Simulation summary

r2SCAN+rVV10 run on In2W2O5 (space group P21/c) (remark: the magnetic order is undecided) finished: net spin moment = 0.01 μ_B/atom
r2SCAN+U run on Ag2NiCl6 (space group C2/m) finished: maximum atomic magnetic moment μ_max = 1.68 Bohr magnetons, spontaneous magnetization = 0.00 T, energetic preference for ferromagnetism over the lowest-lying alternative ordering = -6 meV per magnetic atom
r2SCAN run on HfFe2Co2Al8 (space group C2/m) finished: net spin moment = 0.00 μ_B/atom
r2SCAN run on Pb7C2 (space group P21/m) finished: volume = 27.7 Å^3/atom
r2SCAN+U run on LaLuCu2O6 (space group Pmn21) finished: D_calc = 7.46 g/cc
r2SCAN run on Ga2SiO3 (space group P-1) finished: formation enthalpy = -2.02 eV per atom
r2SCAN run on BaSrTi2O6 (space group P4/mmm), (101) facet finished: E_surf = 1.22 J/m2
r2SCAN run on Na2AgSiO4 (space group C2/c) finished: D_calc = 3.81 g/cc, energy relative to competing phases = 74 meV per atom, atomization energy per atom = 4.51 eV per atom